DFT results

A surface Mo atom (bonded to 10 Mo, and to Cl of the adsorbate; level with the adsorbate-free surface's top heavy atom) beside intact adsorbed HfCl4 on Mo(110) (clean surface) (surface coverage 0.89 nm⁻²) was studied in PBEsol ΔSCF on r2SCAN+rVV10 geometries (remark: its lab check passed, but had no case like this), where its Mo 3d5/2 BE (vs. E_F, one-point calibration to experiment) equals 227.73 eV and its Mo 3d5/2 BE shift from the substrate signal equals -0.16 eV.